Simulation summary

formula	case	method	remark	result
bilayer of GaSe-type GaInS2 (S-In-Ga-S from the bottom) on SnSe2 in AbC BaaB stacking	sites labeled bottom to top, uppercase for anions and lowercase for cations, strained to the same lattice parameter	HSE06-D3(BJ) on r²SCAN+rVV10 geometries	not checked against measurements; sensitive to the layer spacing, which this method didn't relax	energy relative to AbC AccA stacking 5.14 meV per unit cell
a bilayer of GaSe-type Ga2SSe (Se-Ga-Ga-S from the bottom) on HfS2 in AbC BaaB stacking	sites lettered from the bottom, anions in capitals, strained to a common lattice	HSE06-D3(BJ) on r²SCAN+rVV10 geometries	not checked against measurements; sensitive to the layer spacing, which this method didn't relax	energy relative to AbC AccA stacking 16.97 meV per unit cell
antiparallel bilayer of GaSe-type AlSe on PtSe2 with its upper layer shifted 1/6 of the cell's long diagonal from AbC CbbC stacking	letters from the bottom, anions uppercase, strained to a common lattice, AbC AccA reached at 1/3	r²SCAN+rVV10	not checked against measurements	energy relative to AbC AccA stacking 45.82 meV per unit cell; interlayer spacing between the facing atomic planes 3.622 Å; electrostatic potential step (vacuum above minus below) 134.4 mV
bilayer of GaSe-type GaInS2 (S-Ga-In-S from the bottom) on HfSe2 in AbC BaaB stacking	sites labeled bottom to top, uppercase for anions and lowercase for cations, strained to the same lattice parameter	r²SCAN+rVV10	not checked against measurements	energy relative to AbC AccA stacking 10.21 meV per unit cell; interlayer spacing between the facing atomic planes 3.195 Å; electrostatic potential step (vacuum above minus below) -424.0 mV; interlayer shear mode of rigid layers 12.1 cm-1; interlayer breathing mode of rigid layers 26.3 cm-1; electron transfer from the lower layer to the upper 1.37 ×10¹² cm⁻²